{"compound": "HfZrO4", "space_group": "Pc", "system": "tungsten at the hafnium position, net spin 3 μB at charge -1 and 2 μB at charge -2", "method": "DD-r2SCAN", "remark": "one charge is never the lowest (negative U); the host also self-traps holes; such values missed their lab check", "FWHM at 0 K of the luminescence from hole capture by a centre of charge -2 [eV]": 0.51}
{"compound": "HfB2", "space_group": "P6/mmm", "system": "glide on (01-11) with slip vector 1/3[11-2-3], between atomic planes 1.43 Å apart", "method": "r2SCAN meta-GGA", "magnitude of the slip vector [angstrom]": 4.685}
{"compound": "dissociation of SiH3N(CH3)2* into SiH2N(CH3)2* and H* on Si-terminated hexagonal MoSi2(10-11)", "method": "harmonic transition-state theory on optB88-vdW//rev-vdW-DF2", "remark": "the same calculation in rev-vdW-DF2 missed its lab check on barriers", "log10 kf(200 °C) in s⁻¹": 4.9, "log10 kf(300 °C) in s⁻¹": 6.0, "log10 kf(400 °C) in s⁻¹": 6.7, "log10 of the reactive sticking coefficient at 300 °C": -5.4}
{"compound": "free pair of neutral iron and cadmium atoms", "system": "lowest electronic state found, classical scattering by the repulsive part of the potential, by centre-of-mass energy", "method": "scalar-relativistic LDA", "remark": "not checked against measurements", "σm at 100 eV [Å²]": 4.23, "σm at 300 eV [Å²]": 2.60, "σm at 1000 eV [Å²]": 1.41, "σm at 3000 eV [Å²]": 0.761}
{"compound": "HF-promoted aqueous hydrolysis of the Si–H bond in a SiH(SiH3)2-H cluster representing silicon", "system": "3 further explicit waters, etchant at 1 mol/L, associative path", "method": "r2SCAN-D4/SMD//B3LYP-D4", "remark": "this method missed its lab check", "free energy of the pre-reaction complex with respect to the isolated reactants at 25 °C [kJ mol⁻¹]": 31.2, "first transition-state free energy with respect to infinitely separated reactants (silicon–oxygen bond formation and hydrogen transfer, 25 °C) [kJ mol⁻¹]": 127.0, "ΔG of the adduct intermediate with respect to the separate reactants at 25 °C [kJ mol⁻¹]": 119.0, "product-complex free energy at 25 °C, referenced to the free reactants [kJ mol⁻¹]": -19.9}
{"compound": "am-InGaZnO4", "system": "O atom (bonded to 1 In, 1 Ga and 2 Zn; to 1 In, 1 Ga and 1 Zn without the defect; 2.76 Å from the defect) at an O vacancy (charge 0; the missing O was bonded to 1 In and 3 Zn; nearest metals In at 1.6 Å, Zn at 1.8 Å, Zn at 2.2 Å, Zn at 2.6 Å and In at 3.2 Å)", "method": "r2SCAN meta-GGA", "remark": "such values missed their lab check; a learned potential made the glass", "¹⁷O quadrupole coupling constant (C_Q) [MHz]": 3.35, "EFG asymmetry parameter η": 0.71}
{"compound": "Si dangling bond (three O back bonds) near the interface of SiO2 with the polar faces of 4H-SiC", "system": "4.6 Å into the amorphous SiO2 from interface 1, the Si face, (0001), of 4H-SiC against SiO2, total charge 0, reaction: Si• + NH3 → Si-NH2 + H", "method": "r2SCAN + transition-state theory with a kT/h prefactor", "remark": "one path at one site in one model; the bonds that change differ from those named; not checked against measurements", "log10(k_rev/s⁻¹) with zero-point energy correction at 125 °C": 7.0, "log10(k_rev/s⁻¹) with zero-point energy correction at 400 °C": 9.7}
{"compound": "O in place of one Ti atom 4.6 Å below the Si/Ti-terminated C54-TiSi2(131) surface", "system": "axes a < b < c, O relaxes off the site", "method": "rev-vdW-DF2", "remark": "this method missed its lab check on pure metals", "substitution energy ΔE_sub (O reservoir: H2O gas minus H2, Ti reservoir: solid Ti) [eV]": 3.28}
{"compound": "the reaction CCHCHCHCC* → CCHCHCHC* + C* on Rh(211)", "method": "RPBE//rev-vdW-DF2", "remark": "not checked against measurements", "reaction energy for separately adsorbed reactants and products [eV]": -0.55}
{"compound": "C", "space_group": "Fd-3m", "system": "Mo on C's site, net spin 0 μB at charge +2 and 1 μB at charge +1", "method": "HSE06 hybrid DFT", "remark": "such energies were too low in their lab check", "vertical emission energy for radiative electron capture at charge state +2 [eV]": 4.56, "vertical excitation energy from the VBM to the defect level, initial charge state +2 [eV]": 0.74}
{"compound": "a-Si3N4 slab terminated by NH2 (4.3 nm⁻²) and NH (4.3 nm⁻²)", "system": "RuO4 adsorbed on a full inhibitor layer of acetic acid (bound by AcOH + NH2* → C2H3O2* + NH3; 4.3 per nm²), 1.16 nm² cell", "method": "rev-vdW-DF2//r2SCAN+rVV10", "remark": "not checked against measurements; one patch of a glass that a learned potential made; the slab has a lower form", "adsorption energy of the intact molecule, negative when bound [eV]": -0.54}
{"compound": "bare molybdenum(110)", "system": "reaction toluidine → C7H8N* + H* (by N-H scission; toluidine = p-toluidine), 1.12 nm² cell", "method": "RPBE//r2SCAN+rVV10", "remark": "not checked against measurements", "E(adsorbed products) − E(separated reactants), with the surface annealed [eV]": -1.41}